{"compound": "monoclinic HfO2", "space_group": "P21/c", "system": "complex formed by a Mg substitutional on Hf and a Ta substitutional on Hf, charge -2, spin 1/2, about C1 symmetry, nucleus: O with 3 Hf at 2.11 to 2.26 Å and 1 Ta at 2.21 Å, 2.21 Å from the atom with the most spin", "method": "r2SCAN on HSE06 geometries", "remark": "the sign means little, as η is near 1", "¹⁷O quadrupole coupling constant [MHz]": 0.98}
{"compound": "alpha-Al2O3", "system": "complex formed by a Ca substitutional on Al and a Zr substitutional on Al, charge -1, spin 1/2, about C3 symmetry, nucleus: O with 3 Al at 1.82 to 1.97 Å and 1 Zr at 2.08 Å, 2.08 Å from the atom with the most spin, mean of 3 alike", "method": "HSE", "remark": "the sign means little, as η is near 1", "¹⁷O quadrupole coupling constant [MHz]": 2.70, "asymmetry parameter η": 0.90}